amorphous InGaZnO4, Re on Ga's site, mean over sites by HSE06 (remark: this method missed its lab check; a learned potential made the glass; often inside a band) -> vertical level above valence band (charge +3 to +2) 2.77 eV, vertical level below conduction band (charge +3 to +2) -0.08 eV
amorphous N$_{40}$O$_{20}$Si$_{40}$, Ge atom occupying a Si site, avg. over sites by HSE06 (remark: this method missed its lab check in oxides; a learned potential made the glass; only 2 of 6 sites gave a value) -> vertical level above valence band (charge -2 to -1) 1.84 eV, vertical level below conduction band (charge -2 to -1) 2.86 eV
amorphous Al$_{18.18}$O$_{63.64}$Zr$_{18.18}$, In atom occupying an Al site, avg. over sites by HSE06 (remark: this method missed its lab check; a learned potential made the glass) -> vertical level above valence band (charge -1 to 0) 2.85 eV, vertical level below conduction band (charge -1 to 0) 2.34 eV, vertical level above valence band (charge -2 to -1) 2.25 eV, vertical level below conduction band (charge -2 to -1) 3.03 eV
amorphous O$_{60}$Y$_{40}$, Sr atom occupying an Y site, avg. over sites by HSE06 (remark: this method missed its lab check; a learned potential made the glass) -> vertical level above valence band (charge 0 to -1) 2.84 eV, vertical level below conduction band (charge 0 to -1) 2.38 eV
amorphous O$_{66.67}$Si$_{33.33}$, Ta atom occupying a Si site, avg. over sites by HSE06 (remark: this method missed its lab check; a learned potential made the glass; HSE06 spreads holes too much in silica; often inside a band) -> vertical level above valence band (charge 0 to -1) 7.89 eV, vertical level below conduction band (charge 0 to -1) -0.40 eV
amorphous Hf$_{16.67}$O$_{66.67}$Si$_{16.67}$, Ag atom occupying a Hf site, avg. over sites by HSE06 (remark: this method missed its lab check; a learned potential made the glass) -> vertical level above valence band (charge 0 to -1) 3.13 eV, vertical level below conduction band (charge 0 to -1) 2.82 eV, vertical level above valence band (charge -1 to -2) 3.74 eV, vertical level below conduction band (charge -1 to -2) 2.21 eV, vertical level above valence band (charge -2 to -1) 0.61 eV, vertical level below conduction band (charge -2 to -1) 5.35 eV
amorphous Hf$_{18.18}$N$_{18.18}$O$_{45.45}$Si$_{18.18}$, As atom occupying a Si site, avg. over sites by HSE06 (remark: this method missed its lab check in oxides; a learned potential made the glass; only 1 of 6 sites gave a value) -> vertical level above valence band (charge +1 to 0) 4.12 eV, vertical level below conduction band (charge +1 to 0) 0.51 eV
amorphous O$_{66.67}$Zr$_{33.33}$, Ag atom occupying a Zr site, avg. over sites by HSE06 (remark: this method missed its lab check; a learned potential made the glass) -> vertical level above valence band (charge 0 to -1) 2.31 eV, vertical level below conduction band (charge 0 to -1) 2.90 eV, vertical level above valence band (charge -1 to -2) 3.25 eV, vertical level below conduction band (charge -1 to -2) 1.96 eV, vertical level above valence band (charge -2 to -1) 0.72 eV, vertical level below conduction band (charge -2 to -1) 4.49 eV
amorphous Si$_{0.4286}$N$_{0.5714}$, Pb atom occupying a Si site, avg. over sites by HSE06 (remark: this method missed its lab check in oxides; a learned potential made the glass; only 3 of 6 sites gave a value) -> vertical level above valence band (charge 0 to -1) 3.03 eV, vertical level below conduction band (charge 0 to -1) 1.32 eV, vertical level above valence band (charge -1 to 0) 0.78 eV, vertical level below conduction band (charge -1 to 0) 3.57 eV, vertical level above valence band (charge -2 to -1) 1.16 eV, vertical level below conduction band (charge -2 to -1) 3.19 eV
amorphous Al$_{20}$La$_{20}$O$_{60}$, Ge atom occupying a La site, avg. over sites by HSE06 (remark: this method missed its lab check; a learned potential made the glass; only 1 of 6 sites gave a value) -> vertical level above valence band (charge +1 to 0) 5.44 eV, vertical level below conduction band (charge +1 to 0) -0.22 eV
amorphous N$_{18.18}$O$_{45.45}$Si$_{36.36}$, Cu at an interstitial site, avg. over sites by HSE06 (remark: this method missed its lab check in oxides; a learned potential made the glass; HSE06 spreads holes too much in silica) -> vertical level above valence band (charge -1 to 0) 0.94 eV, vertical level below conduction band (charge -1 to 0) 4.33 eV
amorphous La$_{40}$O$_{60}$, C at an interstitial site, avg. over sites by HSE06 (remark: this method missed its lab check; a learned potential made the glass) -> vertical level above valence band (charge -1 to -2) 4.41 eV, vertical level below conduction band (charge -1 to -2) 0.38 eV, vertical level above valence band (charge -2 to -1) 2.40 eV, vertical level below conduction band (charge -2 to -1) 2.39 eV, vertical level above valence band (charge -3 to -2) 2.20 eV, vertical level below conduction band (charge -3 to -2) 2.59 eV
amorphous O$_{66.67}$Ti$_{33.33}$, Au at an interstitial site, avg. over sites by HSE06 (remark: this method missed its lab check; a learned potential made the glass; only 1 of 6 sites gave a value) -> vertical level above valence band (charge 0 to +1) 2.50 eV, vertical level below conduction band (charge 0 to +1) 1.69 eV, vertical level above valence band (charge 0 to -1) 4.07 eV, vertical level below conduction band (charge 0 to -1) 0.11 eV
amorphous O$_{71.43}$Ta$_{28.57}$, Se atom occupying an O site, avg. over sites by HSE06 (remark: this method missed its lab check; a learned potential made the glass; only 1 of 6 sites gave a value) -> vertical level above valence band (charge +2 to +1) 4.56 eV, vertical level below conduction band (charge +2 to +1) 0.32 eV
amorphous Al2O3, Fe on Al's site, mean over sites by HSE06 (remark: this method missed its lab check; a learned potential made the glass) -> vertical level above valence band (charge +1 to 0) 2.46 eV, vertical level below conduction band (charge +1 to 0) 2.99 eV, vertical level above valence band (charge 0 to -1) 4.85 eV, vertical level below conduction band (charge 0 to -1) 0.62 eV, vertical level above valence band (charge -1 to 0) 2.30 eV, vertical level below conduction band (charge -1 to 0) 3.16 eV
amorphous Al$_{25}$O$_{62.5}$Si$_{12.5}$, Ag at an interstitial site, avg. over sites by HSE06 (remark: this method missed its lab check; a learned potential made the glass; HSE06 spreads holes too much in silica; only 1 of 6 sites gave a value) -> vertical level above valence band (charge +1 to +2) -1.03 eV, vertical level below conduction band (charge +1 to +2) 6.60 eV
amorphous Al$_{25}$Hf$_{12.5}$O$_{62.5}$, H at an interstitial site, avg. over sites by HSE06 (remark: this method missed its lab check; a learned potential made the glass) -> vertical level above valence band (charge -1 to 0) 0.36 eV, vertical level below conduction band (charge -1 to 0) 5.37 eV
amorphous Hf$_{33.33}$O$_{66.67}$, C atom occupying an O site, avg. over sites by HSE06 (remark: this method missed its lab check; a learned potential made the glass; only 2 of 6 sites gave a value) -> vertical level above valence band (charge 0 to -1) 4.77 eV, vertical level below conduction band (charge 0 to -1) 0.82 eV
amorphous La$_{18.18}$O$_{63.64}$Si$_{18.18}$, Pt atom occupying a Si site, avg. over sites by HSE06 (remark: this method missed its lab check; a learned potential made the glass) -> vertical level above valence band (charge -1 to -2) 3.86 eV, vertical level below conduction band (charge -1 to -2) 1.98 eV, vertical level above valence band (charge -2 to -1) 1.21 eV, vertical level below conduction band (charge -2 to -1) 4.63 eV, vertical level above valence band (charge -3 to -2) 1.91 eV, vertical level below conduction band (charge -3 to -2) 3.92 eV
amorphous Al$_{50}$N$_{50}$, Ti atom occupying an Al site, avg. over sites by HSE06 (remark: this method missed its lab check in oxides; a learned potential made the glass; only 2 of 6 sites gave a value) -> vertical level above valence band (charge -1 to 0) 2.56 eV, vertical level below conduction band (charge -1 to 0) 0.98 eV
amorphous O$_{66.67}$Si$_{16.67}$Zr$_{16.67}$, N atom occupying an O site, avg. over sites by HSE06 (remark: this method missed its lab check; a learned potential made the glass; only 1 of 6 sites gave a value) -> vertical level above valence band (charge +1 to 0) 3.36 eV, vertical level below conduction band (charge +1 to 0) 1.98 eV
amorphous Ga$_{40}$O$_{60}$, W atom occupying a Ga site, avg. over sites by HSE06 (remark: this method missed its lab check; a learned potential made the glass) -> vertical level above valence band (charge -1 to 0) 2.97 eV, vertical level below conduction band (charge -1 to 0) 0.79 eV